Compound  Symmetry  Theory  Result
TiMnGe  P6̄2m  DFT (r2SCAN)  quadrupole coupling size (Mn) 9.66 MHz; highest NQR line (Mn) 2.84 MHz
Sc₄SbSe₂S  P2/m  DFT (r2SCAN)  quadrupole coupling size (S) 2.06 MHz; highest NQR line (S) 1.03 MHz
SrAl₂Se₂S₂  Cccm  r2SCAN+rVV10  quadrupole coupling size (S) 7.97 MHz; highest NQR line (S) 4.29 MHz
SrCo(SeO4)2  R-3  r2SCAN+U  quadrupole coupling size (Co) 95.1 MHz; highest NQR line (Co) 20.4 MHz; field gradient Vzz (Se) -1.08 ×10²¹ V/m²; field gradient's asymmetry (Se) 0.00
Pd2ZnIn4  R-3m  DFT (r2SCAN)  quadrupole coupling size (Zn) 23.2 MHz; highest NQR line (Zn) 6.97 MHz
RuPdZnSn  Pmmm  DFT (r2SCAN)  quadrupole coupling size (Pd) 95.5 MHz; highest NQR line (Pd) 25.6 MHz; field gradient Vzz (Zn) 3.27 ×10²¹ V/m²; field gradient's asymmetry (Zn) 0.44; quadrupole coupling size (Zn) 9.66 MHz; highest NQR line (Zn) 2.80 MHz
Rb₂CoPt₂S₄  C2/m  r2SCAN+rVV10  quadrupole coupling size (Co) 110 MHz; highest NQR line (Co) 23.1 MHz; field gradient Vzz (S) 5.95 ×10²¹ V/m²; field gradient's asymmetry (S) 0.98; quadrupole coupling size (S) 9.98 MHz; highest NQR line (S) 5.73 MHz
Ba₂SrZr₂O₇  I4/mmm  DFT (r2SCAN)  quadrupole coupling size (Sr) 4.45 MHz; highest NQR line (Sr) 0.742 MHz; field gradient Vzz (Zr) -1.32 ×10²¹ V/m²; field gradient's asymmetry (Zr) 0.00; quadrupole coupling size (Zr) 5.61 MHz; highest NQR line (Zr) 1.68 MHz